Crystal & System & Theory & Remark & C_Q (e²qQ/h) of ¹⁷O [MHz] \\
\hline
non-crystalline InGaZnO4 formed by cooling at 270 kelvin per picosecond & O atom (bonded to 3 In at 2.12 to 2.18 Å), melt-quench model no. 1, without defects & LAK on r²SCAN geometries & such values missed their lab check; a learned potential made the glass & 3.82 \\